Computed values

orthorhombic intermetallic Ti6NbBi (#38) by r2SCAN → calculated density 6.71 g cm⁻³
tetragonal Ga2GeTe4 (#82) by r2SCAN+rVV10 (remark: elastically unstable) → calculated density 5.20 g cm⁻³
tetragonal intermetallic Ca3Y (#129) by r2SCAN → calculated density 2.15 g cm⁻³
tetragonal intermetallic Sr2Mg4AlSn3 (#115) by r2SCAN → calculated density 4.01 g cm⁻³
monoclinic intermetallic MgAg4Ga4 (#12) by r2SCAN (remark: metallic, and in good metals electrons carry most of the heat) → calculated density 7.61 g cm⁻³, bulk modulus 67.0 GPa, θ_Debye 168 K, minimum phonon thermal conductivity 0.49 W m⁻¹ K⁻¹
monoclinic C10H8CaCuO11 (#15) by r2SCAN+rVV10 → calculated density 2.08 g cm⁻³
tetragonal indium chromium fluoride (In3CrF6) (#128) by r2SCAN+U → calculated density 4.87 g cm⁻³
cubic copper molybdenum oxide (Cu2MoO4) (#227) by r2SCAN (remark: elastically unstable) → calculated density 6.04 g cm⁻³